Computed values

rVV10 predicts that WPtSe2Te2 (P-3m1) (remark: without LO-TO splitting) has a highest-frequency Γ mode without LO–TO splitting of 214 cm⁻¹.
SevenNet-l3i5 (machine-learned potential) gives InPd₂Sr (R3̄m) (remark: without LO-TO splitting) a highest-frequency Γ mode without LO–TO splitting of 152 cm⁻¹.
PET-OMAD-S+D3(BJ) (machine-learned potential) gives C₄H₆O₂Se₂ (P1̄) (at the lattice parameters of C₄H₆O₂S₂) (remark: without LO-TO splitting) a highest-frequency Γ mode without LO–TO splitting of 3084 cm⁻¹.
PET-MAD-S 1.6 (machine-learned potential) predicts that GaAg₂SbSe₄ (Cmme) (remark: without LO-TO splitting) has a highest-frequency Γ mode without LO–TO splitting of 208 cm⁻¹.